Calculated properties

According to DFT-HSE06, the (101̄1) surface of CdMg₂O₃ (No. 164) (terminated by a half layer of Cd over O, from the bulk band edges) has a valence band maximum below the vacuum level of 5.63 eV.
According to DFT-HSE06, the (101̄) surface of C₃H₄KN₇O (No. 4) (terminated by K (out of KH) over O, H (out of KH) and HN₂, from the bulk band edges) has a valence band maximum below the vacuum level of 5.82 eV.
At the r2SCAN+rVV10 level, the (101) surface of Cd2ZnTe3 (Cc) (ending in Te over Cd2ZnTe, from the bulk band edges) shows a valence band maximum below the vacuum level of 5.45 eV.
At the DFT-HSE06 level, the (010) surface of Zr6O11 (Pmm2) (ending in Zr3O6 over Zr3O5, from the bulk band edges) shows a valence band maximum below the vacuum level of 2.94 eV.
At the DFT-r2SCAN level, the (101̄1) surface of Al₈Sr₁₄Ge₃ (No. 148) (terminated by SrAl (out of Sr₃Al₂) over Al, from the bulk band edges) shows a valence band maximum below the vacuum level of 2.89 eV.
According to r2SCAN+U, the (11-20) surface of Sr6Ni5O15 (R32) (ending in 2 Sr over SrO2, from the bulk band edges) has a valence band maximum below the vacuum level of 3.43 eV.
At the DFT-HSE06 level, the (111̄) surface of natalyite (VNaSi₂O₆) (terminated by NaO over Si, from the bulk band edges) shows a valence band maximum below the vacuum level of 6.56 eV.
At the r2SCAN+rVV10 level, the (010) surface of Rb2SiAs2 (Ibam) (ending in Rb over As, from the bulk band edges) shows a valence band maximum below the vacuum level of 2.37 eV.
According to DFT-r2SCAN, the (100) surface of β-MgSO₄ (terminated by O over S and 3 O, from the bulk band edges) has a valence band maximum below the vacuum level of 10.43 eV.
At the DFT-HSE06 level, the (210) surface of antiperovskite SnCa₃O (No. 221) (terminated by a half layer of CaSn over Ca₂O, from the bulk band edges) shows a valence band maximum below the vacuum level of 3.04 eV.
According to r2SCAN+U, the (010) surface of Mn₂BaO₃ (No. 71) (terminated by Mn2BaO3 over Mn2BaO3, from the bulk band edges) has a valence band maximum below the vacuum level of 3.60 eV.
At the r2SCAN+rVV10 level, the (100) surface of ordered AlSb₀.₅As₀.₅ (No. 115) (terminated by AlSb over AlAs, from the bulk band edges) shows a valence band maximum below the vacuum level of 5.27 eV.
According to DFT-r2SCAN, the (110) surface of InScZnS₄ (No. 74) (terminated by a half layer of Zn over ScInS₄, from the bulk band edges) has a valence band maximum below the vacuum level of 6.39 eV.
According to DFT-HSE06, the (001) surface of TiCa₄N₄ (No. 2) (terminated by Ca over CaN, from the bulk band edges) has a valence band maximum below the vacuum level of 2.57 eV.
At the DFT-r2SCAN level, the (001) surface of BaSrSn (Pnma) (ending in Ba over Sn, from the bulk band edges) shows a valence band maximum below the vacuum level of 2.22 eV.
At the DFT-HSE06 level, the (001) surface of ordered Sc₀.₁₂₅Ga₀.₈₇₅N (No. 8) (terminated by Ga₂N₂ over Ga₂N₂ and Ga₂N₂, from the bulk band edges) shows a valence band maximum below the vacuum level of 6.74 eV.
According to r2SCAN+U, the (110) surface of V₃SrO₇ (No. 62) (terminated by O over V, from the bulk band edges) has a valence band maximum below the vacuum level of 5.50 eV.
At the DFT-r2SCAN level, the (010) surface of monoclinic VInO₄ (No. 12) (terminated by 2 O (out of 6 O) over In, a half layer of V, 4 O (out of 6 O) and In₂V₂O₄, from the bulk band edges) shows a valence band maximum below the vacuum level of 7.25 eV.
According to DFT-HSE06, the (10-11) surface of GaAl(BO3)2 (R-3) (ending in half a plane of Ga over O, from the bulk band edges) has a valence band maximum below the vacuum level of 10.03 eV.
At the DFT-HSE06 level, the (001) surface of Ba₂P₂TeO₉ (No. 2) (terminated by O over Ba, from the bulk band edges) shows a valence band maximum below the vacuum level of 7.11 eV.
According to DFT-HSE06, the (101) surface of Tl₅Se₂I (No. 140) (terminated by a half layer of Tl over Se, from the bulk band edges) has a valence band maximum below the vacuum level of 4.16 eV.
At the DFT-HSE06 level, the (110) surface of eulytite (Bi₄Si₃O₁₂) (terminated by a half layer of O over a half layer of Bi, a half layer of O, Si, 2 O, Bi, O, O, Si, O, O, Bi, 2 O, Si and 2 O, from the bulk band edges) shows a valence band maximum below the vacuum level of 7.18 eV.
At the r2SCAN+rVV10 level, the (001) surface of C6H8CdN10O4 (C2/c) (ending in H over H, C, half a plane of N, O, CNH, C, 2 N and H, from the bulk band edges) shows a valence band maximum below the vacuum level of 5.78 eV.
At the DFT-HSE06 level, the (011) surface of InMgAg₂F₇ weberite (terminated by a half layer of F over F and F, from the bulk band edges) shows a valence band maximum below the vacuum level of 7.91 eV.